When LaPtGe [I41md, no. 109] is calculated with the learned potential PET-MAD (at r²SCAN's structures), the formation energy by a learned potential is -1.206 eV per atom and the pressure by a learned potential at DFT's cell is -0.4 GPa.
When Sc2SnSb [Cmcm, no. 63] is calculated with phonons alone in r²SCAN, at 300 K, the mean free path of electrons at 300 K in r2SCAN is 10.0 nm.